DFT results

Compound; Space group; Case; Theory; Remark; Ionization energy [eV]
AgCuSe; Cmcm; (010) surface; DFT (r2SCAN); -; 4.6
La₂AlN₃(010) surface; #15; -; DFT (r2SCAN); -; 2.4
Ba₂AlTaO₆(110) surface; #225; -; DFT (r2SCAN); -; 6.0
Ca₂ZnSb₂(100) surface; #122; -; r2SCAN+rVV10; -; 3.9
Y₂O₂(SO₄); #15; (310) facet; r2SCAN+rVV10; -; 7.0
CaMo₃Se₄(001) surface; #2; -; DFT (r2SCAN); -; 3.3
Cu3O4; C2/m; (130) surface; r2SCAN+U+rVV10; -; 7.2
SnWO4; Pbcn; (110) surface; r2SCAN+rVV10; -; 6.3
ordered CdSe₀.₇₅S₀.₂₅(010) surface; #31; -; r2SCAN+rVV10; -; 6.0
TmNb₃MoS₈(0001) surface; #194; -; DFT (r2SCAN); 4f levels left out; 2.9
Mg5Bi2Te2; I-42d; (110) surface; r2SCAN+rVV10; -; 5.0
Bi₃ScO₆(112̄0) surface; #148; -; DFT (r2SCAN); -; 4.7
ScHf₂ZrN₅(130) surface; #63; -; DFT (r2SCAN); -; 3.7
rhombohedral BS(0001) surface; -; -; r2SCAN+rVV10; -; 5.7
Rb₂Zn₃O₄(110) surface; #15; -; DFT (r2SCAN); -; 2.8
K2ZnO2; Ibam; (010) surface; r2SCAN+rVV10; -; 2.8